Calculations on CH3 adsorbed on hydroxylated monoclinic HfO2(-111), with 2.3 terminal OH and 2.3 bridging OH per nm² (coverage 0.76 per nm², intact) with HSE06-D3//r2SCAN+rVV10 (remark: not checked against measurements) yield an energy of adsorption, negative when adsorption is favorable of -0.51 eV.
With ωB97M-V//r2SCAN+rVV10, we obtain for HfCl4 on clean amorphous Al2O3 (non-dissociative adsorption, θ = 0.90 nm⁻²) (remark: not checked against measurements; one small patch, and a learned potential made the glass; at best metastable, as a reacted form is lower in r2SCAN+rVV10) an energy of adsorption, negative when adsorption is favorable of -3.14 eV.
Calculations on atomic Br adsorbed on Mo(110) precovered with 3.6 Br per nm² (1.12 nm² cell) with r2SCAN+rVV10//rev-vdW-DF2 (remark: the same calculation in rev-vdW-DF2 missed its lab check on clean surfaces) yield an E_ad (negative = bound) of -4.05 eV and a change in E_ads with respect to the pristine surface (positive = less strongly bound) of 0.19 eV.
Calculations on trifluoroacetylacetone (enol) adsorbed on Si(100)-(2×1), with one OH and one H on each dimer, and every OH on the same side of the row (non-dissociative adsorption, θ = 0.85 nm⁻²) with r2SCAN+rVV10 (remark: not checked against measurements; at best metastable, as a reacted form is lower in r2SCAN+rVV10) yield an energy of adsorption, negative when adsorption is favorable of -0.69 eV.
With RPBE//rev-vdW-DF2, we obtain for CH3Cl adsorbed on Ru/Si-terminated CsCl-type RuSi(110) (remark: the same calculation in rev-vdW-DF2 missed its lab check) an E_ad (negative = bound) of 0.13 eV and a formation energy (gas-phase references: CH4, HCl, H2) of 1.07 eV.
With r2SCAN+rVV10, we obtain for Hf(NEtMe)4 adsorbed on amorphous SiO2 with 2.1 OSiMe3 and 2.1 OH per nm² (coverage 0.69 per nm², intact) (remark: not checked against measurements; one small patch, and a learned potential made the glass; the surface is metastable, as it has a lower form) an energy of adsorption, negative when adsorption is favorable of -0.96 eV.
Calculations on Ru(EtCp)2 adsorbed on Ru(0001) precovered with 3.8 NH per nm² (in-plane cell area 1.59 nm²) with RPBE//rev-vdW-DF2 (remark: the same calculation in rev-vdW-DF2 missed its lab check on clean surfaces) yield an E_ad (negative = bound) of 1.22 eV and a change in E_ads with respect to the pristine surface (positive = less strongly bound) of 0.65 eV.
With r2SCAN+rVV10, we obtain for AlEt3 adsorbed on β-Si3N4(0001) with 6.0 OH and 6.0 NH per nm² (coverage 0.67 per nm², intact) (remark: not checked against measurements; counts from the monomer, though the vapour can be largely dimers; the surface is metastable, as it has a lower form) an energy of adsorption, negative when adsorption is favorable of -1.28 eV.
With RPA@PBEsol//r2SCAN+rVV10, we obtain for HF on the (111) face of fluorinated bixbyite In2O3 with 3.4 bridging F/nm² (non-dissociative adsorption, θ = 0.56 nm⁻²) (remark: not checked against measurements; partly dissociated, with a bond stretched by over 18%; at best metastable, as a reacted form is lower in r2SCAN+rVV10; a bond of the surface opens) an energy of adsorption, negative when adsorption is favorable of -0.95 eV.
Calculations on AlMe2(OiPr) adsorbed on hydroxylated anatase TiO2(001), with 4.7 terminal OH per nm² (non-dissociative adsorption, θ = 0.78 nm⁻²) with r2SCAN+rVV10 (remark: not checked against measurements; the real surface's reconstruction is left out; counts from the monomer, though the vapour can be largely dimers) yield an energy of adsorption, negative when adsorption is favorable of -2.36 eV.
Calculations on SiH2Cl2 adsorbed on Si-terminated Mo3Si(110) with optB88-vdW//rev-vdW-DF2 (remark: the same calculation in rev-vdW-DF2 missed its lab check; some starts fell apart, so it may be short-lived) yield an E_ad (negative = bound) of -1.44 eV and a formation energy (gas-phase references: HCl, SiH4, H2) of -3.08 eV.
With rev-vdW-DF2//r2SCAN+rVV10, we obtain for SiHMe3 adsorbed on bare InP(110) (non-dissociative adsorption, θ = 0.68 nm⁻²) (remark: the same calculation in r2SCAN+rVV10 missed its lab check) an energy of adsorption, negative when adsorption is favorable of -0.60 eV.
With RPBE//rev-vdW-DF2, we obtain for CH2CHOH* on Co(0001) (remark: the same calculation in rev-vdW-DF2 missed its lab check) an E_ad (negative = bound) of 0.02 eV and a formation energy (gas-phase references: CH4, H2O, H2) of 3.18 eV.
With optB88-vdW//rev-vdW-DF2, we obtain for RuF4* on RuAl(100) (Al-terminated) with 4.7 I per nm² pre-adsorbed (in-plane cell area 1.07 nm²) (remark: the same calculation in rev-vdW-DF2 missed its lab check on clean surfaces) an E_ad (negative = bound) of -7.20 eV and a change in E_ads with respect to the pristine surface (positive = less strongly bound) of 1.42 eV.
Calculations on SiH3Cl* on W(110) with RPBE//rev-vdW-DF2 (remark: the same calculation in rev-vdW-DF2 missed its lab check; some starts fell apart, so it may be short-lived) yield an E_ad (negative = bound) of -2.07 eV and a formation energy (gas-phase references: SiH4, HCl, H2) of -2.75 eV.